{"compound": "MoNbN2", "space_group": "Pmm2", "system": "-1.2% (001) biaxial strain", "method": "DFT-PBE", "calculated band gap [eV]": 0.0}
{"compound": "titanium dioxide (TiO2)", "space_group": "P4_2/nmc", "system": "P = 2 GPa", "measured": "TiO2 (phase not stated) at ambient pressure: band gap 3.2 eV (pure)", "method": "GW (G₀W₀@LDA)", "calculated band gap [eV]": 3.9}
{"compound": "TiScO3", "space_group": "R3m", "method": "DFT (r2SCAN)", "calculated band gap [eV]": 0.0}
{"compound": "3R-copper indium oxide", "system": "biaxially strained by +2% in the (0001) plane, cell otherwise fixed", "method": "revPBE", "calculated band gap [eV]": 0.0}
{"compound": "PtNbS2Se2", "space_group": "P2/m", "method": "r2SCAN+D3(BJ)", "calculated band gap [eV]": 0.0}
{"compound": "L10 NiFe", "system": "+2% (001) biaxial strain", "method": "LDA (VWN)", "calculated band gap [eV]": 0.0}
{"compound": "ordered Ga0.5Al0.5N", "space_group": "P3m1", "method": "DFT (r2SCAN)", "calculated band gap [eV]": 3.3}
{"compound": "In2AlAs3", "space_group": "Imm2", "method": "HSE03", "calculated band gap [eV]": 1.0}